Simulation summary

compound; method; dTS(ad–C), shortest, lowest-barrier hop [angstrom]; Δz from the clean surface's topmost atom, at the saddle point of the hop with the lowest activation energy [angstrom]; Bader charge at the transition state of the lowest-barrier hop [e]; size of the adatom's Hirshfeld spin moment at the activated state of the easiest hop [μ_B]
lone Ni adatom on biaxially stretched graphene (3% tensile strain); r²SCAN+rVV10; 1.90; 1.79; 0.40; 0.00